First-principles data

When a neutral O vacancy in O3-NaCrO2 in R-3m is calculated with r²SCAN+U, the change in total cell magnetization due to one vacancy is 0.00 μ_B.

When AgAuCl4 in C2/c (scheme: MBD-FI, parts: layers) is calculated with HSE06 without dispersion (on r²SCAN+D4's structures), the HSE06 interlayer binding energy without van der Waals correction is -1.7 meV/Å^2.

When ordered AcCd0.5Zn0.5 in Fm-3m is calculated with r2SCAN, the total magnetic moment per atom is 0.0 Bohr magnetons per atom.

When the BaCu2O2 (103) surface in I41/amd is calculated with r2SCAN, the specific surface energy is 0.7 J/m².

We ran DD-RSH-CAM with spin-orbit coupling on ordered BeGe0.5Si0.5N2 in I-4 and found that its calculated smallest vertical gap relative to the band gap E_g, both from DD-RSH-CAM is 0.11 eV.

We ran r2SCAN on N_{i} in Ta3AlC2 in P63/mmc and found that its binding energy of a single interstitial N atom is 1.35 eV, its relaxation volume of one N interstitial is 3.4 Å^3 and its Δμ_tot of the cell upon incorporation of a single N atom is 0.00 μ_B.

We ran r²SCAN+U on rutile CrO2 in P42/mnm and found that its total magnetic moment per atom is 0.7 Bohr magnetons per atom. Experimentally, it has a saturation moment per atom of 0.677 μB.

We ran r2SCAN on the (10-12) surface of Zr3Ru3Ge2B in P-62m and found that its specific surface energy is 2.2 J/m².

We ran r²SCAN, against HSE06's band edges on O on N's site in MoN2 in P-6m2 and found that its donor transition level of the dopant below the conduction-band minimum is 0.62 eV, its ionization energy of the deepest defect level, measured from the nearer band edge is 0.62 eV and its acceptor ionization energy ΔE_A from the valence band edge is 0.96 eV.

When SrGa4O7 in C2/c is calculated with r²SCAN+rVV10, the D_calc is 4.70 g/cm^3, the formation energy with respect to competing phases is 25 meV per atom and the cohesion energy is 5.17 eV atom⁻¹.

When Li3PS4 in I-42m is calculated with r2SCAN, the total magnetic moment per atom is 0.0 Bohr magnetons per atom.

We ran r2SCAN on Ca3Ni2O7 in Cmc21 and found that its shear modulus is 74 GPa and its elastic modulus (E) is 192 GPa.

When the tetragonal TiIr (101) surface is calculated with r2SCAN, the vacuum work function is 4.3 eV.

When Sn2Sb2Te4Se in P-3m1 is calculated with HSE06+D3, the atomic volume is 29 Å³/atom.

We ran r²SCAN+rVV10 on MgZnGe in Pnma and found that its shear modulus is 30 GPa and its elastic modulus (E) is 79 GPa.

When Hf2SiAsTe2 in P-4m2 is calculated with r²SCAN+D4, the atomic volume is 23 Å³/atom.

When La7Ta8SbO8N16 in P1 is calculated with HSE06, the D_calc is 9.08 g/cm^3 and the formation energy with respect to competing phases is 88 meV per atom.

When a dilute solid solution of tin in V5Co in Cmmm is calculated with r2SCAN, the solution energy of Sn is 0.19 eV, the Sn dissolution enthalpy under solute-saturated conditions is 0.78 eV and the Sn solute misfit volume ΔV is 12.7 Å^3.

When the (110) surface of Sr2Pt4Si2As in I-4m2 is calculated with r2SCAN, the specific surface energy is 0.9 J/m².

When the (110) surface of Sc3Si in P42/n is calculated with r2SCAN, the specific surface energy is 1.3 J/m².

We ran r2SCAN on hexagonal Nd2O3 and found that its formation enthalpy is -3.6 eV atom⁻¹. Measurements on it find a formation enthalpy of -442 kcal/mol (298 K).

When Va_{O} (q = 0) in double perovskite Ca2MnReO6 in P21/c (oxygen chemical potential at its upper limit) is calculated with r2SCAN, the defect formation enthalpy ΔH_f is 4.8 eV.

When Ho3Ni6Ga2 in Im-3m is calculated with r2SCAN (remark: 4f levels left out), the calculated bandgap energy is 0.0 eV.

When Ni31In in I4/mmm is calculated with r2SCAN, the D_calc is 9.30 g/cm^3, the formation energy with respect to competing phases is 27 meV per atom, the cohesion energy is 4.57 eV atom⁻¹ and the total DOS at the Fermi energy is 1.25 per eV per atom.

We ran r2SCAN on the Pt2Si3 (10-10) surface in P63/mmc and found that its specific surface energy is 1.1 J/m².

We ran the study of adsorption in HSE06+D4 (starting from r²SCAN+rVV10's structures) on the Ga4SnSb2Te (102) surface in I-42m and found that its HSE06-D4 E_ad of O is 0.50 eV, its HSE06-D4 E_ad of S is -0.63 eV and its oxygen adsorption energy minus sulfur adsorption energy using HSE06 with the D4 dispersion correction is 1.133 eV.

When the PbGd2O2 (103) surface in I4/mmm is calculated with r2SCAN, the ΔE_ads of undissociated CH4 at the r²SCAN level is -0.27 eV.

We ran the study of a defect (r²SCAN, against HSE06's band edges) on Ge_{S} in ordered CuAlSe1.5S0.5 in C2 and found that its defect formation energy at mid-gap under the most favorable growth conditions is 2.34 eV.

We ran HSE06 on RbGe3As3 in Pnma and found that its calculated E_g (direct) is 1.55 eV and its calculated electronic band gap E_g with SOC included is 1.48 eV.

When ZB InP is calculated with r2SCAN, the formation enthalpy is -0.4 eV atom⁻¹. When InP (F-43m) is measured, the formation enthalpy is -88.7 kJ/mol (298 K).

When LiAl5 in P6/mmm is calculated with r²SCAN+rVV10, the atomic volume is 19 Å³/atom.

When Ba5P4 in Pnma is calculated with r²SCAN+rVV10, the shear modulus is 19 GPa and the elastic modulus (E) is 49 GPa.